transition-state theory on r2SCAN+rVV10 gives the reaction MoCl5 → MoCl4* + Cl* at a full inhibitor layer of 1-hexyne (bound by BuCCH → C6H9* + ½ H2; 5.9 per nm²) on bare Mo(110) (1.54 nm² cell, gas at 10 Pa) (remark: not checked against measurements; a structure isn't fully relaxed; from a constrained structure, not a true saddle; the adsorbed precursor is ionized, so this holds only at about one per cell; the top may be a constrained point on the way into the layer; with estimated vibrations) an Arrhenius Ea of the reaction from the adsorbed state at 400 °C of 3.16 eV, a log10(A / s⁻¹) for the reaction from the adsorbed state at 400 °C of 12.0 and a log10 of the rate constant from the adsorbed state in s⁻¹ at 400 °C of -11.7.
r2SCAN + transition-state theory with a kT/h prefactor gives vacant O site near the boundary between non-crystalline HfO2 and non-crystalline In3GaZn2O8 (0.5 Å into the amorphous In3GaZn2O8 from interface 2, total charge +1, reaction: H in the O vacancy → the vacancy + H on a nearby anion) (remark: one path at one site in one model; may include a change elsewhere in the stack; the products have a lower arrangement; not checked against measurements) a log10 of the ZPE-corrected reverse rate constant in s⁻¹ at 125 °C of 10.7 and a log10 of the ZPE-corrected reverse rate constant in s⁻¹ at 400 °C of 11.8.
transition-state theory on CCSD(T)//PBE0-D3(BJ) predicts that the gas-phase reaction SiMe3(NHiPr) → SiMe3(NH2) + propene (remark: not checked against measurements) has a log10 of the high-pressure-limit rate constant in s⁻¹ at 200 °C of -19.2, a log10 of the high-pressure-limit rate constant in s⁻¹ at 300 °C of -13.6 and a log10 of the high-pressure-limit rate constant in s⁻¹ at 400 °C of -9.6.
transition-state theory on rev-vdW-DF2//r2SCAN+rVV10 gives the reaction Ru(tmm)(CO)3 → Ru(tmm)(CO)2* + CO (Ru(tmm)(CO)3 = tricarbonyl(trimethylenemethane)ruthenium) at a full inhibitor layer of butylamine (bound by BuNH2 → C4H11N*; 1.7 per nm²) on amorphous Si3N4 with 4.3 NH2 and 4.3 NH per nm² (1.16 nm² cell, gas at 10 Pa) (remark: not checked against measurements; an unconfirmed saddle; its edge-sharing tetrahedra may be unusually reactive; one patch of a glass that a learned potential made; the reference layer relaxed to a lower form; the slab has a lower form; with estimated vibrations) a log10 of the rate constant from the adsorbed state in s⁻¹ at 250 °C of -4.3.
r2SCAN predicts that an In atom (bonded to 5 O; 3.95 Å from the defect) at an O vacancy holding one H (charge +1; as H on metal; the missing O was bonded to 1 In and 3 Zn; nearest metals Zn at 1.9 Å, Zn at 1.9 Å, Zn at 1.9 Å, In at 2.4 Å and Zn at 3.4 Å) in amorphous 1:1:4 indium-gallium-zinc oxide (remark: such values missed their lab check, which had only other elements; a learned potential made the glass) has a C_Q(¹¹⁵In) of 129 MHz and an EFG asymmetry parameter η of 0.88.
r2SCAN-D4//ωB97X-D3(BJ) predicts that gaseous Ta(OH) (name: hydroxotantalum) (remark: not checked against measurements; a ground state's spin is unsure) has an adiabatic ionization potential of 6.55 eV.
RPBE//rev-vdW-DF2 predicts that Ru(10-15) with an adlayer of O atoms (1.35 nm² surface supercell) (remark: the surface itself rearranges; lies above a mixture of thinner and denser layers in rev-vdW-DF2) has an adsorbate formation energy averaged over the layer, 20.7 nm⁻², with the chemical potential set by O2(g) of -1.30 eV.
rev-vdW-DF2//r2SCAN+rVV10 predicts that C2F6 on the hydroxylated (0001) face of alpha-phase Al2O3 bearing 15.3 bridging OH nm⁻² (adsorbed without dissociation, 0.73/nm²) (remark: not checked against measurements) has a binding energy to the surface (negative if bound) of -0.21 eV.